First-principles data

Formula, Space group, Case, Functional, Remark, Result
Y3NiSn5, P-62m, "(10-10) surface, 19.9 Å film", HSE, doubtful: it includes the strain energy of another functional's geometry, γ_surf 0.51 J/m²
cubic WCr(110), Pm-3m, 10.6 Å thin film, DFT-LDA, doubtful: it includes the strain energy of another functional's geometry, γ_surf 3.65 J/m²
orthorhombic Mg2FeGa3(110), Cmcm, 9.0 Å thin film, GGA-PBEsol, -, net magnetization 0.23 μ_B/atom
tetragonal ordered MgSe0.8Te0.2, I-4m2, -, GGA-PBEsol, -, directionally averaged hole effective mass (harmonic mean) 0.705 m₀; Voigt–Reuss–Hill shear modulus 14.06 GPa; Hill-averaged Young's modulus 38.24 GPa; second-order elastic constant C11 69.70 GPa; second-order elastic constant C12 27.52 GPa